First-principles data

[r2SCAN+rVV10] non-crystalline Sb5Se87Te8 (remark: a learned potential made the glass): density = 4.50 g/cm³
[DFT (r2SCAN)] a-Cu15Ti16Zr69 (remark: a learned potential made the glass): density = 6.461 g/cm³, mean coordination = 12.153, mean bond length = 3.071 Å, formation energy = 0.072 eV/atom